Computed values

Compound & Space group & System & Method & Result \\
\hline
La$_2$ReO$_5$(101) surface & I4/m & t$_{film}$ = 9.9 Å & DFT-PBEsol & ⟨d$_{NN}$⟩ 2.052 Å; slab thickness d between the centres of the outermost atoms 9.149 Å; smallest interatomic separation 1.799 Å \\
BaPt$_2$Sb$_2$(110) surface & C2/m & t$_{film}$ = 4.8 Å & DFT-r2SCAN & ⟨d$_{NN}$⟩ 2.740 Å; slab thickness d between the centres of the outermost atoms 2.796 Å; smallest interatomic separation 2.646 Å \\
Ta$_2$CrS$_5$Se & Cm & nanosheet, 1L & r2SCAN+D3(BJ) & ⟨d$_{NN}$⟩ 2.420 Å; vertical distance between the top and bottom atoms 3.214 Å; a 5.730 Å; b 9.893 Å \\
WPt$_5$Zn$_4$(110) surface & P4/mmm & t$_{film}$ = 3.9 Å & DFT-r2SCAN & ⟨d$_{NN}$⟩ 2.640 Å; slab thickness d between the centres of the outermost atoms 2.163 Å; smallest interatomic separation 2.547 Å \\